Simulation summary

According to r²SCAN, K2PtCl6-type K2SiH6 has a modulus of elasticity in shear of 13 GPa and a Young's modulus of 32 GPa.

At the r²SCAN level, the (001) surface of TaFeP (space group Pnma) (no spin) shows a surface energy of 2.77 J m-2.

According to HSE, double perovskite La2MgSnO6 has a computed band gap E_g of 5.81 eV.

According to r2SCAN+rVV10, CrTeCl (space group Pmmn, #59) has a compression modulus of 32 GPa.

According to r2SCAN+DMFT at 600 K, paramagnetic, perovskite CaRhO3 has an instantaneous local moment (DFT+DMFT) of 1.385 Bohr magnetons, a DMFT local moment m_loc on long timescales of 0.49 Bohr magnetons and a DMFT bandgap E_g in the PM phase of 0.0 eV.

According to r²SCAN, CaAg2Te2 (space group P-3m1, #164) has a formation energy from the elements of -0.82 eV/atom.

At the r2SCAN+rVV10 level, In2Te3 (space group Imm2, #44) shows a compression modulus of 25 GPa.

At the the RPA on formation and cohesion (on r2SCAN's orbitals) level, Ti4Os5Al (space group P4/mmm, #123) (remark: from hcp Ti) shows a random-phase-approximation (RPA) formation energy of -0.638 eV/atom.